Au₂O₃ (Fdd2) by PBE0@PBE -> theoretical lowest direct bandgap 3.506 eV
In5PAs4 (I-4), +2% biaxial strain in the (001) plane by r²SCAN+D3(BJ)-ATM -> average volume per atom 28.1 Å³ per atom
ordered GaP₀.₄As₀.₆ (R3m), +1.5% axial strain in the [11-20] direction by DFT (PBEsol) -> hole effective mass (harmonic mean over directions) 0.118 m_e, E_strained − E_unstrained 1.699 meV atom⁻¹, uniaxial tensile stress (negative in compression) 1.763 GPa
GaY₂N₃ (P3m1) by DFT (PBEsol) -> average volume per atom 15.7 Å³ per atom
ordered Ba₀.₅Ca₀.₅HfO₃ (Pm), +2.25% axial strain in the [010] direction by HSE06@PBE -> theoretical lowest direct bandgap 5.544 eV
K3BiSbCl9 (P3m1) by PET-MAD-S 1.6 (machine-learned potential) -> lowest zone-centre optic mode frequency (negative when imaginary) -53.30 cm-1
K4Ag2AsBi (Amm2) by DFT (PBEsol) -> average electron effective mass 0.23 m_e
Hf₄CN₂ (Cmme), (001)-plane biaxial strain: +1.6%, cell clamped out of plane by DFT (PBEsol) -> average nearest-neighbor distance 2.239 Å, smallest first-neighbour distance of carbon 2.275 Å, longest C bond length in the first coordination shell 2.310 Å